Computed values

We ran RPBE ΔSCF on r²SCAN+rVV10 geometries on a Ga atom (in C4H10Ga; bonded to 2 C, and to Co and Si of the surface) of reacted GaEt3 (split into C4H10Ga (on Co and Si) and C2H5 (on Si)) on clean Si-Co-Si trilayer-terminated CoSi2(111) (coverage = 0.91/nm2) (remark: not checked against measurements; other products may be lower) and found that its core-level Ga 2p3/2 binding-energy shift (relative to Ga bonded to 3 C in gaseous GaEt3, after adding the adsorbate-free surface's work function) is -1.69 eV.

We ran transition-state theory with Eckart tunneling on PBE0-D3(BJ)//ωB97X-D3(BJ) on the abstraction HfCl4(g) + CH3(g) → HfCl3(g) + CH3Cl(g) (remark: not checked against measurements; strong spin-orbit coupling is left out) and found that its log10 of the bimolecular rate constant in cm³/(molecule·s) at 100 °C (high-pressure limit) is -28.7, its log10 of the bimolecular rate constant in cm³/(molecule·s) at 200 °C (high-pressure limit) is -24.5, its log10 of the bimolecular rate constant in cm³/(molecule·s) at 300 °C (high-pressure limit) is -22.1 and its log10 of the bimolecular rate constant in cm³/(molecule·s) at 400 °C (high-pressure limit) is -20.5.

We ran r2SCAN on Pca2₁ HfO2 with 3.12% Ba on cation sites, compensated by vacancies on 1.56% of O sites ((001) epitaxial film, biaxial strain of -3%, alloy modelled by one Hf31BaO63 SQS, spatially uniform switching via a tetragonal structure) (remark: the same calculation in r2SCAN+rVV10 missed its lab check; real films switch at far lower fields) and found that its intrinsic coercive field from max. dE/dP along the path, forward switching is 19.6 MV/cm and its intrinsic coercive field for backward switching, from the steepest slope of the energy path is 10.7 MV/cm.

When one triplet O2 molecule in amorphous SiO2 of low density is calculated with r²SCAN+rVV10 (remark: not checked against measurements; the glass is a bond-switching model; the search can miss sites where the gas takes an electron or reacts; in some cells the top is approximate, as no saddle converged, or what the saddle joins is unconfirmed), the gas permeation barrier, taken as the maximum insertion energy along the easiest path through the glass with respect to the free gas (median of 5 supercells) is -0.16 eV, the permeation barrier height ΔE‡ + ΔZPE (highest point of the easiest path through the glass minus the free gas, median of 5 cells) is -0.15 eV, the overall diffusion barrier along the optimal minimum-energy path (MEP) through the glass, referenced to the lowest-energy site (5-cell median) is 0.13 eV and the activation energy for diffusion with ZPE correction (peak of the most favourable route through the glass, measured from the lowest-energy site, median across 5 cells) is 0.12 eV.

We ran LAK on r²SCAN geometries on a Ga atom (bonded to 5 O; 4.00 Å from the defect) at interstitial H (charge -1; as a hydroxyl; nearest metals Ga at 2.5 Å, In at 2.7 Å, Ga at 2.8 Å, In at 3.1 Å and Ga at 3.3 Å) in amorphous InGaO_x (In/Ga = 1/1) (remark: such values missed their lab check; a learned potential made the glass; it may ionize in a larger cell; metals trap two of the electrons, and in HSE06 such forms are almost never as stable as charge +1; includes a lasting rearrangement of the glass) and found that its C_Q(⁷¹Ga) is -8.3 MHz.

We ran r²SCAN-D4/SMD//B3LYP-D4 on the aqueous reaction HF + Ge(SiH3)3(SiH2OH) → SiH2F(OH) + GeH(SiH3)3 (undissociated molecules at 1 mol/L in pure water, no explicit solvent) (remark: checked against only a few measurements; the continuum hydrates HF too weakly) and found that its G(products) − G(reactants) at 25 °C is -120.3 kJ mol⁻¹.

When the gas-phase dissociation SeH(NH2)⁻ (in loosely held pieces) → SeH⁻ + NH2 is calculated with ωB97M-V//ωB97X-D3(BJ) (remark: not checked against measurements), the energy of dissociation at 0 K is 0.38 eV.

We ran r²SCAN with HSE06 band edges + a hydrogenic model with r²SCAN's band mass on substitutional P on the Ti site in anatase titanium dioxide [I4_1/amd] (under the most favourable growth conditions for the dopant, Δμ_P = 0 eV and Δμ_Ti = -3.21 eV relative to the elemental phases) (remark: not checked against measurements) and found that its E_f(q = 0, EF = E_VBM) is 2.27 eV.